First-principles data

* film of TbTe(100) on La2SiO5(010): r2SCAN+rVV10 (remark: this method failed a lab check: work of separation) work of separation (WoS) 0.69 J/m2
* film of SrS(100) on tetragonal HfO2(100): r2SCAN+rVV10 work of separation (WoS) 0.95 J/m2, shortest nearest-neighbor distance across the interface 2.47 angstrom, interfacial dipole -0.38 eV
* film of Cd(0001) on Sr-terminated SrSnO3(010): r2SCAN+rVV10 (remark: this method failed a lab check: a work of adhesion's change between two substrates) interfacial cleavage energy 0.70 J/m2, adhesion work (no more than twice the surface energy of the metal) 0.70 J/m2, contact angle θ 58 deg
* film of NdPt2(100) on Cu2ZnGeS4(001): r2SCAN+rVV10 (remark: this method failed a lab check: work of separation) work of separation (WoS) 2.05 J/m2
* film of HgCdO2(100) on BAs(110): r2SCAN+rVV10 work of separation (WoS) 1.83 J/m2, shortest nearest-neighbor distance across the interface 1.34 angstrom, interfacial dipole 0.06 eV
* R-3m KLaO2(10-14) on P21/m HfSe3(001): r2SCAN+rVV10 work of separation (WoS) 0.35 J/m2, shortest nearest-neighbor distance across the interface 3.40 angstrom, interfacial dipole -0.92 eV
* Ni(001) on Li3PO4(110) (lithiophosphate structure): r2SCAN+rVV10 (remark: this method failed a lab check: a work of adhesion's change between two substrates) interfacial cleavage energy 0.67 J/m2, adhesion work (no more than twice the surface energy of the metal) 0.67 J/m2, contact angle θ 140 deg
* P213 CoSi(100) on Pm-3m ScAl3(100): r2SCAN+rVV10 work of separation (WoS) 2.94 J/m2, shortest nearest-neighbor distance across the interface 2.30 angstrom, contact potential 0.20 eV